DFT results

C1 Fe1 Ni1 Y2 (space group P4/mmm) / r2SCAN meta-GGA / states at the Fermi level per eV per atom of its element (Y 4d): 0.51 / states at the Fermi level per eV per atom of its element (Fe 3d): 0.48 / states at the Fermi level per eV per atom of its element (Ni 3d): 0.57 / states at the Fermi level per eV per atom of its element (C 2p): 0.20
In1 Sc8 Zr2 (space group C2/m) / r2SCAN meta-GGA / field gradient Vzz (Zr): -1.39 ×10²¹ V/m² / field gradient's asymmetry (Zr): 0.46 / quadrupole coupling size (Zr): 5.91 MHz / highest NQR line (Zr): 1.71 MHz / field gradient Vzz (In): 2.81 ×10²¹ V/m² / field gradient's asymmetry (In): 0.95
Al1 As1 Ni6 (space group P4/mmm) / r2SCAN meta-GGA / field gradient Vzz (Al): -0.08 ×10²¹ V/m² / field gradient's asymmetry (Al): 0.00 / quadrupole coupling size (Al): 0.278 MHz / highest NQR line (Al): 0.084 MHz / field gradient Vzz (As): 1.90 ×10²¹ V/m² / field gradient's asymmetry (As): 0.00
As1 Ca2 O1 Sb1 Sr2 (space group I4mm) / r2SCAN+rVV10 / shear modulus: 39.0 GPa / Young's modulus: 94.1 GPa / Poisson ratio: 0.21 / density: 4.29 g/cm³ / hydrostatic bulk modulus: 53.4 GPa / universal anisotropy index: 0.17